Computed values

compound & space group & case & measured & theory & theoretical energy band gap [eV] \\
\hline
AgAl3 & P2/c & (010) surface, 11.5 Å film & - & DFT (PBE) & 0.00 \\
Cd4Te3Se & P-43m & - & - & rSCAN & 0.89 \\
BeZn2S2Se & Imm2 & (010) surface, 11.1 Å film & - & PBE0@PBE & 4.42 \\
rhombohedral AgBiO$_{2}$ & No. 166 & - & - & PBE+D3(BJ) & 0.94 \\
Hf3ZrS5Se3 & Pm & sheet, 1 layer & - & HSE06@PBE & 1.60 \\
trigonal ScCuTe$_{2}$(11-20) surface & No. 156 & film 8.5 angstroms in thickness & - & RPBE & 1.03 \\
monoclinic ordered BiSbSe$_{1.5}$Te$_{1.5}$ & No. 6 & sheet, 1L & - & DFT-LDA & 0.36 \\
monoclinic ordered Ge$_{0.5}$Sn$_{0.25}$Si$_{0.25}$O$_{2}$ & No. 6 & - & - & HSE06@PBE & 3.61 \\
V$_{2}$AlC MAX phase(10-10) surface & - & film 10.1 angstroms in thickness & bulk V2AlC (MAX phase, P63/mmc): band gap 0 eV (a metal, no gap) & DFT (PBE) & 0.00 \\
Cs2AgBiI5Br & I4mm & - & - & HSE06@PBE & 1.40 \\
hexagonal W$_{2}$AlN(10-10) surface & No. 194 & film 9.8 angstroms in thickness & - & DFT (PBE) & 0.00 \\
GaSb(110) surface & - & film 8.6 angstroms in thickness & bulk GaSb (F-43m): band gap 0.73 eV (298 K) & HSE06@PBE & 1.06 \\